amorphous Ta2O5, reaction Ta-O + H2O → Ta-OH + H-O of one molecule with one Ta-O bond, at one 2.05 Å bond picked as typical, with the attacked Ta bonded to 6 O, and the leaving O to 3 Ta at angles of 108° and 124° to the bond / PBE0-D3(BJ) on r²SCAN+rVV10 geometries (remark: not checked against measurements; a learned potential made the glass; other bonds change too; the search is unsure in glasses with a metal) / energy of the molecule beside the bond before it reacts (relative to the free gas and the empty glass): 0.34 eV
OH-terminated amorphous Al2O3 (7.2 OH nm⁻²), reaction AlMe3 → AlMe2* + Me* (AlMe3 = trimethylaluminium) at a full inhibitor layer of aniline (bound by aniline + OH* → C6H6N* + H2O; 4.5 per nm²), less one molecule per cell,, A = 1.11 nm² per cell / r²SCAN+rVV10 (remark: one patch of a glass that a learned potential made; the slab has a lower form) / Bader charge of the reacting O atom at the transition state: -1.74 e / Bader charge of the reacting C atom at the transition state: -0.82 e
reaction Rh(acac)(CO)2(g) + 3/4 chd(g) → Rh(s) + 5/4 C6H6(g) + 4 CO(g) + 11/4 H2(g), acac: acetylacetonate, chd: 1,3-cyclohexadiene / ωB97M(2) with measured sublimation enthalpies (remark: the same calculation in ωB97M-V missed its lab check) / reaction enthalpy at 298 K: 2.60 eV
native copper oxide modeled as Cu2O(100) with 5.6 bridging OH nm⁻², reaction aniline → NHPh* + H* (by N-H scission), lateral cell area 1.43 nm², under 10 Pa of gas / transition-state theory on r²SCAN+rVV10 (remark: this method missed its lab check on sticking probabilities; with estimated vibrations) / log10 of the prefactor of the reaction from the adsorbed state in s⁻¹ (250 °C): 12.3 / log10 of the rate constant of the reaction from the adsorbed state in s⁻¹ (250 °C): 6.2
methylated amorphous SiO2 with 2.8 Si-CH3/nm² and 1.4 OH/nm² (model of SiOCH), reaction [C2H3O2]* + Ru(C6H6)(chd) → [C2H3O2]Ru(C6H6)* + chd (Ru(C6H6)(chd) = (benzene)(1,3-cyclohexadiene)ruthenium) at a full inhibitor layer of acetic acid (bound by AcOH + OH* → C2H3O2* + H2O; 0.7 per nm²), lateral cell area 1.45 nm², under 10 Pa of gas / transition-state theory on HSE06-D3(BJ)//r²SCAN+rVV10 (remark: not checked against measurements; from a constrained structure, not a true saddle; one patch of a glass that a learned potential made; the products lie above the transition state; the separated products may be too high; the slab may have a lower form; with estimated vibrations) / log10 of the net rate per site in s⁻¹, ignoring competing reactions (150 °C): -35.2 / log10 of the net rate per site in s⁻¹, ignoring competing reactions (250 °C): -28.4 / log10 of the net rate per site in s⁻¹, ignoring competing reactions (350 °C): -24.1
Zn atom inserted into amorphous AlN, q = +2, midgap Fermi level, mean over the most stable site in each supercell / DD-PBE0 on r²SCAN geometries (remark: not checked against measurements; a learned potential made the glass) / solution energy (against a free Zn atom): -0.04 eV
the gas-phase dissociation ZnEt(vinyl) → Zn(vinyl) + C2H5 / CCSD(T)//ωB97X-D3(BJ) (remark: not checked against measurements) / bond dissociation energy at 0 K: 3.03 eV
gas-phase dissociation W(NMe2) → W + NMe2 / r²SCAN-D4//ωB97X-D3(BJ) (remark: not checked against measurements; includes a large, rough spin-orbit shift; a ground state's spin is unsure) / bond dissociation energy at 0 K: 3.01 eV
gaseous CH3C(CH3)NH, 10 Pa partial pressure, N2 buffer gas at 100 Pa / unimolecular rate theory on r²SCAN-D4//PBE0-D3(BJ) (remark: the same calculation in ωB97M-V missed its lab check on main-group rates; faster routes may be missing) / log10 of an upper bound on the total one-step unimolecular decomposition rate in s⁻¹ (100 °C): -28.6 / log10 of an upper bound on the total one-step unimolecular decomposition rate in s⁻¹ (200 °C): -18.6 / log10 of an upper bound on the total one-step unimolecular decomposition rate in s⁻¹ (300 °C): -12.1 / log10 of an upper bound on the total one-step unimolecular decomposition rate in s⁻¹ (400 °C): -7.5 / temperature at which an upper bound on the total one-step unimolecular decomposition rate reaches 0.01 s⁻¹: 590 °C
Pt7Cu in Fm-3m, No. 225, relaxed using the r2SCAN functional / PBEsol + Boltzmann transport with a constant relaxation time (remark: the same calculation in r2SCAN missed its lab check on Hall coefficients for a constant mean free path; the mean Hall coefficient's sign depends on the scattering that is assumed) / ordinary weak-field Hall coefficient at 295 K (negative if electron-like): -0.592 ×10⁻¹⁰ m³/C
HfSi in Pnma, No. 62, Hf-Si divacancy / DFT-r2SCAN (remark: not checked against measurements; a lower path may exist) / migration volume (along c): -3.7 Å³ / Vineyard attempt frequency (along c): 790 THz / magnitude of the saddle's imaginary frequency (along c): 4.7 THz
the aqueous cleavage of the Si-O bond of Si(OSiH3)3-OH (a cluster model of SiO2) by HF with H3O⁺, 3 further explicit waters, etchant at 1 mol/L, its parts already together, associative path / PBE0-D3(BJ)/SMD//B3LYP-D4 (remark: this method missed its lab check; in ωB97M-V/SMD it lies below a neighboring minimum, so is no barrier from that side) / Gibbs energy of the second transition state relative to the separated reactants (H transfer, 25 °C): 47.8 kJ/mol
CoSi in P213, In on Si's site / LAK + defect scattering theory (remark: not checked against measurements; only the initial slope, as a whole at.% may add far less) / residual resistivity in the dilute limit: 266 μΩ cm per at.%
amorphous InGaZnO4 with a low mass density of 4.75 g cm⁻³, O atom (bonded to 1 In, 1 Ga and 2 Zn; 2.64 Å from the defect) at an O vacancy holding two H (charge 0; as two H on metals; the missing O was bonded to 2 In, 1 Ga and 1 Zn; nearest metals In at 2.0 Å, Ga at 2.3 Å, In at 2.5 Å, Zn at 2.5 Å and Zn at 3.4 Å) / DFT-r2SCAN (remark: not checked against measurements; a learned potential made the glass; with the core hole its sign may differ) / initial-state O 1s binding-energy shift (relative to its element's mean in the defect-free film): 0.55 eV / initial-state O 1s binding-energy shift (relative to the same atom without the defect): 0.25 eV
Si in Fd-3m, No. 227, cleavage through a sheet of In on Si sites in the (100) plane, In areal density 1.69 nm⁻², i.e. 1 per 4 in-plane primitive cells, uncharged cell, interlayer spacing 1.36 Å at the cut / PBEsol on rescaled r²SCAN geometries (remark: not checked against measurements; may be of another magnetic state) / change in the relaxed work of separation per In atom (its segregation energy from the crystal to the new surface, negative if it embrittles): -1.26 eV / relative change in the relaxed work of separation (from the pure crystal's): -12.8 % / relaxed work of separation (both faces together): 2.33 J/m²
two-atom system of uncharged Al and Cl in free space, screened-to-unscreened ratio of the internuclear potential, for the lowest state found / scalar-relativistic r²SCAN (remark: not checked against measurements) / screening function (0.4 Å apart): 0.136 / screening function (0.45 Å apart): 0.113 / screening function (0.5 Å apart): 0.0924 / screening function (0.6 Å apart): 0.0635 / screening function (0.7 Å apart): 0.0455 / screening function (0.8 Å apart): 0.0338
bare (10-10) face of AlN, reacted HF (split into F (on Al) and H (on N)), coverage 1.08 × 10¹⁴ cm⁻² / r²SCAN on r²SCAN+rVV10 geometries (remark: other products may be lower) / shift of the vacuum level by the adsorbate (relative to the adsorbate-free surface): 0.47 eV
gas-phase ion-pair dissociation e⁻ + CuBr2 → CuBr⁺ + Br⁻ + e⁻ / r²SCAN-D4//ωB97X-D3(BJ) (remark: not checked against measurements; the double hybrid and the other functionals disagree) / thermochemical threshold energy at 0 K: 8.86 eV
nitrogen substituting for oxygen in amorphous indium gallium zinc oxide (In:Ga:Zn = 3:1:1), O site originally coordinated by two Zn (1.91, 1.94 Å) and one In (2.10 Å), Fermi level at the CBM, referenced to ½N2 and ½O2 / DFT-HSE06 (remark: a learned potential made the glass; not checked against measurements, and a related check on crystals missed; one site in one model; may include the glass's own relaxation) / formation energy (charge -1): 4.30 eV
solid Ga(C7H11N2)(Me)2 (C7H11N2 has SMILES CN(C)Cc1ccc[n-]1), molecular solid, P21/c, 4 f.u. per primitive cell, assumed isostructural with the aluminum analogue / PBE0-D4//rev-vdW-DF2 (remark: the same calculation in rev-vdW-DF2 missed its lab check on differences between like compounds) / static sublimation energy (no vibrations): 94.1 kJ/mol / sublimation enthalpy at 298 K (estimated as the static energy minus 2RT): 89.1 kJ/mol / D4 dispersion part of the static sublimation energy: 86.1 kJ/mol
Ru in P63/mmc, No. 194, Br at a substitutional site (BrRu) / r²SCAN + defect scattering theory / residual resistivity in the dilute limit (averaged over directions): 10.6 μΩ cm per at.% / residual resistivity in the dilute limit (along a): 11.4 μΩ cm per at.% / residual resistivity in the dilute limit (along c): 8.92 μΩ cm per at.%
reaction MoH2Cp2* → MoHCp2* + H* on Mo(111) / optB88-vdW//rev-vdW-DF2 (remark: this method puts whole depositions too far uphill) / reaction energy (each species adsorbed separately): -1.57 eV
gas-phase dissociative electron attachment e⁻ + SnMe2Br → SnMe2⁻ + Br / r²SCAN-D4//ωB97X-D3(BJ) (remark: not checked against measurements) / thermochemical threshold energy at 0 K: 1.79 eV
the reaction Mo((CH3)3CN)(N(CH3)2)* → Mo((CH3)3CN)* + N(CH3)2* on Mo/N-terminated β-Mo2N(001) / rev-vdW-DF2 (remark: the program warned about an electronic state) / Mo-N distance in the transition state (breaking bond): 2.98 Å / magnitude of the transition state's imaginary frequency (rigid slab): 102 cm-1 / net Bader charge on the adsorbate in the transition state: -0.80 e / zero-point correction to the forward barrier: -0.07 eV